DFT results

When the (010) surface of Cd2ZnS2Te (Cm) (4.1 Å film) is calculated with r2SCAN+SOC (remark: doubtful: it includes the strain energy of another functional's geometry), the surface energy σ is 0.28 J m-2. We ran GGA-PBEsol on a neutral tellurium vacancy defect in uranium bismuth telluride UBiTe (#129) (24-atom simulation cell) and found that its average outward displacement of the defect's nearest neighbors is 0.052 Å and its greatest distance moved by any host atom is 0.066 Å. When an iridium-on-rhodium substitution (11-fold site) in titanium rhodium arsenide TiRh5As (#123) (1 of 20 replaced) is calculated with r2SCAN+SOC, the density of states within about 0.4 eV of the Fermi energy is 0.743 states/eV per atom. When TiHf2SiC4 (#156) is calculated with GGA-PBEsol, the frequency of the lowest Γ-point optical mode (negative values denote imaginary frequencies) is 46.30 1/cm.